Computed values

Compound & System & Theory & Remark & Result \\
\hline
SiMe4 adsorbed on amorphous SiO2 with 4.1 Si-CH3 per nm² & non-dissociative adsorption, θ = 0.69 nm⁻² & r²SCAN+rVV10 & one small patch, and a learned potential made the glass & net charge of the adsorbed species by Bader partitioning 0.01 e; vacuum level shift upon adsorption 0.07 eV \\
BF3 adsorbed on Ru(0001) precovered with 1 ML H in fcc hollows & non-dissociative adsorption, θ = 0.99 nm⁻² & r²SCAN+rVV10 & - & net charge of the adsorbed species by Bader partitioning -0.04 e; Δφ upon adsorption -0.01 eV \\
HfCp2Me2 adsorbed on Mo(110), with half a layer of O in threefold hollows (2×1) & non-dissociative adsorption, θ = 0.89 nm⁻² & r²SCAN+rVV10 & at best metastable, as a reacted form is lower in r2SCAN+rVV10 & net charge of the adsorbed species by Bader partitioning 0.25 e; Δφ upon adsorption -1.95 eV \\